DFT results

W (No. 229), interstitial C (C_{i}), C in its ground-state site, adjacent to 6 W, carbon reference state: diamond
functional: r2SCAN+rVV10 on rescaled r2SCAN geometries
remark: the same calculation in r2SCAN missed its lab check on heats of solution
solution energy without ZPE correction: 2.06 eV

Mo2N (I41/amd), Au on N's site
functional: PBEsol on r2SCAN geometries
remark: not checked against measurements; the host's order may not be its lowest; the perfect host can distort, which makes this less sure
E_sol(Au) vs. bulk Au and N2: 7.53 eV

silicon oxycarbide (amorphous, 9 at% C, 0 at% H, model formula Si42C10O64), one He atom, at one cell's lowest site, centred 2.97 Å from the nearest atom of the undisturbed glass, closest contacts He to O 2.98 Å and He to O 3.07 Å
functional: r2SCAN on r2SCAN+rVV10 geometries
remark: not checked against measurements; the glass is a bond-switching model
E_sol (vs. free gas, < 0 if bound): 0.00 eV

an extra Zn atom in borosilicate glass with four B to 15 Si, charge 0, mean over cells' lowest sites
functional: DD-PBE0 on r2SCAN geometries
remark: not checked against measurements; the glass is a bond-switching model
insertion energy relative to an isolated Zn atom: 0.04 eV

interstitial Co atom in borosilicate glass with a B:Si ratio of 4:15, charge q = +1, E_F − E_VBM = E_g/2, mean of the per-cell minimum-energy sites
functional: HSE06 on r2SCAN geometries
remark: not checked against measurements; the glass is a bond-switching model
insertion energy relative to an isolated Co atom: -1.70 eV

NbN (No. 187), Co at the N position (Co_{N})
functional: r2SCAN
remark: not checked against measurements
E_sol(Co) vs. bulk Co and N2: 7.93 eV

Ti2AlC (No. 194), interstitial B (B_{i}), preferred site, B with 3 Al nearest neighbors, B2H6 as B source and H2 as by-product
functional: r2SCAN+rVV10 on rescaled r2SCAN geometries
remark: not checked against measurements
solution energy without ZPE correction: 0.22 eV
ΔE_sol (with r2SCAN ZPE correction): -0.15 eV

NiAl (No. 221), interstitial S (S_{i}), minimum-energy configuration, S uptake from S2 gas
functional: r2SCAN+rVV10 on rescaled r2SCAN geometries
remark: not checked against measurements
solution energy without ZPE correction: 3.50 eV
ΔE_sol (with r2SCAN ZPE correction): 3.55 eV

Nb (Im-3m), O trapped at a vacancy, O next to 5 Nb, including the vacancy's formation, O taken from O2 gas
functional: RPBE on rescaled r2SCAN geometries
remark: not checked against measurements
solution energy without ZPE correction: -1.54 eV
ΔE_sol (with r2SCAN ZPE correction): -1.52 eV

Sc interstitial in a-Si3N4, charge q = +2, E_F − E_VBM = E_g/2, mean of the per-cell minimum-energy sites
functional: PBEsol on r2SCAN geometries
remark: not checked against measurements; a learned potential made the glass; the guest binds to a flaw of the glass in some cells; an electronic state is unsure; the glass settled further in some cells
insertion energy relative to bulk Sc: -1.02 eV
insertion energy relative to an isolated Sc atom: -5.56 eV

Al interstitial in a-Ta3N5, charge q = +3, E_F − E_VBM = E_g/2, mean of the per-cell minimum-energy sites
functional: DD-PBE0 on r2SCAN geometries
remark: not checked against measurements; a learned potential made the glass
insertion energy relative to an isolated Al atom: -7.28 eV

Ti2N (No. 136), interstitial Cu (Cu_{i})
functional: optB86b-vdW on r2SCAN geometries
remark: not checked against measurements
E_sol(Cu) vs. bulk Cu: 3.15 eV

interstitial Zn atom in a-SiOₓ (x = 1.5), for q = 0, averaged over cells with only the lowest-energy site of each counted
functional: r2SCAN+rVV10 on r2SCAN geometries
remark: not checked against measurements; the glass is a bond-switching model
insertion energy relative to bulk Zn: 1.31 eV
insertion energy relative to an isolated Zn atom: -0.38 eV

MoSi2 (I4/mmm), Cu on Si's site, rich limits set by the pure elements or spontaneous vacancies, ignoring other compounds
functional: RPBE on r2SCAN geometries
remark: not checked against measurements; may not be converged with the cell's size
Cu impurity formation energy in the Mo-rich limit, referenced to bulk Cu: 0.62 eV
Cu impurity formation energy in the Si-rich limit, referenced to bulk Cu: 1.31 eV

Si32C16O48H32 supercell representing OSG (SiCOH) with one CH2 bridge per three oxygen bridges, one H2 molecule, lowest-energy site in one cell, centered 2.73 Å from the nearest atom of the pristine glass, shortest H–H contact 2.65 Å
functional: rev-vdW-DF2 on r2SCAN+rVV10 geometries
remark: not checked against measurements; the glass is a bond-switching model
E_sol (vs. free gas, < 0 if bound): -0.13 eV

an extra Cu atom in hydrogenated amorphous silicon carbonitride (SiCN:H) with 21% H, charge +1, Fermi level at mid-gap, mean over cells' lowest sites
functional: r2SCAN+rVV10 on r2SCAN geometries
remark: not checked against measurements; the glass is a bond-switching model; the guest binds to a flaw of the glass in some cells; the glass settled further in some cells
insertion energy relative to bulk Cu: 1.11 eV
insertion energy relative to an isolated Cu atom: -3.03 eV

an extra Be atom in amorphous Si3N4, charge +2, Fermi level at mid-gap, mean over cells' lowest sites
functional: HSE06 on r2SCAN geometries
remark: not checked against measurements; a learned potential made the glass; the guest binds to a flaw of the glass in some cells
insertion energy relative to an isolated Be atom: -4.26 eV

Si22C22O33H66 model of organosilicate glass (SiCOH) with a methyl-to-silicon ratio of 1, one Ne atom, min.-energy site, 1 cell, d(center–nearest atom) = 2.6 Å in pristine glass, min. contact d(Ne···H) = 2.62 Å
functional: r2SCAN on r2SCAN+rVV10 geometries
remark: not checked against measurements; the glass is a bond-switching model
E_sol (vs. free gas, < 0 if bound): -0.05 eV

Ba interstitial in a-Al2O3, charge q = +2, E_F − E_VBM = E_g/2, mean of the per-cell minimum-energy sites
functional: DD-PBE0 on r2SCAN geometries
remark: not checked against measurements; a learned potential made the glass; the glass settled further in some cells
insertion energy relative to an isolated Ba atom: -5.10 eV

MoC (P-6m2), Cu on Mo's site
functional: optB86b-vdW on r2SCAN geometries
remark: not checked against measurements
Cu impurity formation energy, referenced to bulk Cu and bulk Mo: 4.10 eV

Ru interstitial in a-MgSiO3, for q = 0, averaged over cells with only the lowest-energy site of each counted
functional: PBEsol on r2SCAN geometries
remark: not checked against measurements; a learned potential made the glass; the glass settled further in some cells
insertion energy relative to bulk Ru: 4.90 eV
insertion energy relative to an isolated Ru atom: -2.87 eV

RuSi (No. 221), bound Cl–vacancy pair, with the vacancy on the Ru site,, Cl coordination: 6 Si + 2 Ru, vacancy E_f included, Cl ref.: HCl with H2 evolved, Ru ref.: pure element
functional: r2SCAN+rVV10 on rescaled r2SCAN geometries
remark: not checked against measurements
solution energy without ZPE correction: 7.20 eV
ΔE_sol (with r2SCAN ZPE correction): 7.20 eV

interstitial Zn atom in densified a-SiO2, charge q = +2, E_F − E_VBM = E_g/2, mean of the per-cell minimum-energy sites
functional: PBEsol on r2SCAN geometries
remark: not checked against measurements; the glass is a bond-switching model
insertion energy relative to bulk Zn: 2.46 eV
insertion energy relative to an isolated Zn atom: 0.88 eV

TiAlN2 (I41/amd), Ag on Al's site, an ordered alloy
functional: RPBE on r2SCAN geometries
remark: not checked against measurements
Ag impurity formation energy, referenced to bulk Ag and bulk Al: 5.04 eV

Al3Sc (Pm-3m), C trapped at a vacancy of Al, C next to 3 Al and 2 Sc, including the vacancy's formation, C taken from diamond, removed Al referred to the pure element
functional: RPBE on rescaled r2SCAN geometries
remark: not checked against measurements
solution energy without ZPE correction: 2.21 eV

Ni interstitial in a-Si3N4, for q = 0, averaged over cells with only the lowest-energy site of each counted
functional: PBEsol on r2SCAN geometries
remark: not checked against measurements; a learned potential made the glass; the guest binds to a flaw of the glass in some cells; this method may prefer other sites
insertion energy relative to bulk Ni: 1.07 eV
insertion energy relative to an isolated Ni atom: -4.39 eV

TiN (No. 225), Ru at the Ti position (Ru_{Ti}), element-rich limits at μ_i = μ_i(pure element) or where a vacancy formation energy reaches zero, other compounds neglected
functional: optB86b-vdW on r2SCAN geometries
remark: not checked against measurements
Ru impurity formation energy in the Ti-rich limit, referenced to bulk Ru: 4.04 eV
Ru impurity formation energy in the N-rich limit, referenced to bulk Ru: 1.52 eV

borophosphosilicate glass with three B and two P to 14 Si (modelled as Si28B6P4O75), one CH4 molecule, at one cell's lowest site, centred 2.93 Å from the nearest atom of the undisturbed glass, closest contact H to O 2.55 Å
functional: r2SCAN+rVV10
remark: not checked against measurements; the glass is a bond-switching model
E_sol (vs. free gas, < 0 if bound): -0.29 eV
ZPE correction to the solution energy: 0.05 eV

fluorinated silica glass (SiOF) at 7 at.% F (simulated as Si36F8O68), one HF molecule, min.-energy site, 1 cell, d(center–nearest atom) = 2.51 Å in pristine glass, min. contact d(H···F) = 1.76 Å
functional: rev-vdW-DF2 on r2SCAN+rVV10 geometries
remark: not checked against measurements; the glass is a bond-switching model
E_sol (vs. free gas, < 0 if bound): -0.32 eV

Ti5Si3 (No. 193), bound O–vacancy pair, with the vacancy on the Si site,, O coordination: 3 Ti, incl. E_f(V_Si) vs. elemental Si, O source: H2O, H2 released
functional: RPBE on rescaled r2SCAN geometries
remark: not checked against measurements; a site further from the vacancy may bind it more
solution energy without ZPE correction: 1.87 eV
ΔE_sol (with r2SCAN ZPE correction): 1.64 eV

CuAl2 (No. 140), Ru at the Cu position (Ru_{Cu})
functional: RPBE on r2SCAN geometries
remark: not checked against measurements
Ru impurity formation energy, referenced to bulk Ru and bulk Cu: -0.85 eV

SiOCN (amorphous, 11 at% H, model formula Si40O40N18C10H14), one HCl molecule, min.-energy site, 1 cell, d(center–nearest atom) = 2.77 Å in pristine glass, min. contact d(H···O) = 1.99 Å
functional: r2SCAN on r2SCAN+rVV10 geometries
remark: not checked against measurements; the glass is a bond-switching model; for the intact gas, which may also react with the glass
E_sol (vs. free gas, < 0 if bound): -0.30 eV